We ran PBE on the (100) surface of Sr2CoReO6 in I4/m (8.4 Å film) (remark: not the ground state; doubtful) and found that its ionization potential (IP) is 4.19 eV.